First-principles data

With r²SCAN, we obtain for MgHf₁₂In₃ intermetallic [P4/mmm] a permittivity at 633 nm (ε1) of -5.3 and a permittivity at 633 nm (ε2) of 24.
With r²SCAN, we obtain for Sc₂Rh₅Sb (scandium rhodium antimonide) [Pbam] a permittivity at 633 nm (ε1) of 8.0 and a permittivity at 633 nm (ε2) of 29.
Calculations on YPd12In3 [P4/mmm] with r²SCAN yield a permittivity at 633 nm (ε1) of -1.2 and a permittivity at 633 nm (ε2) of 29.
With r²SCAN, we obtain for MgIrPtB (magnesium iridium platinum boride) [Amm2] a permittivity at 633 nm (ε1) of 2.3 and a permittivity at 633 nm (ε2) of 21.